Compound	Symmetry	Case	Method	Result
Ag3In2Sn	P4/mmm	-	LDA	near-Fermi-level density of states (DOS, window half-width ≈ 0.2 eV) 0.369 states/eV per atom
CuFeCl4	-	sheet, +1% biaxial strain in its plane	PBE	net spin moment 0.83 Bohr magnetons per atom